DFT results

At the HSE06 level, an O vacancy with added H and F near the interface of amorphous Al2O3 on amorphous InGaZnO4 (0.4 Å into the amorphous Al2O3 from interface 2) (remark: one site in one model; a metastable level; includes a wider rearrangement of the stack; this method missed its lab check) shows a (+1/0) charge transition level above the a-InGaZnO4 VBM of 2.37 eV. According to HSE06, near-interfacial V_O in model 2 of an amorphous SiO2/InGaZnO4 bilayer, both layers amorphous (1.8 Å deep in a-SiO2, measured from interface 2) (remark: one site in one model; one charge is only metastable; this method missed its lab check) has a (+2/+1) charge transition level above the a-InGaZnO4 VBM of 3.39 eV and a (+2/0) charge transition level above the a-InGaZnO4 VBM of 2.79 eV. According to TASK, interstitial-type O defect near the boundary of non-crystalline HfO2 on non-crystalline InGaZnO4 (0.5 Å into the amorphous HfO2 from interface 1, bonded to 1 Hf + 1 O + 1 Zn at charge 0, bonded to 1 Hf + 1 In + 1 Zn at charge -2) (remark: one site in one model; includes a wider rearrangement of the stack; not converged with the cell's size; its depth differs with its charge; the same calculation in HSE06 missed its lab check) has a (0/-2) charge transition level above the a-InGaZnO4 VBM of 1.23 eV.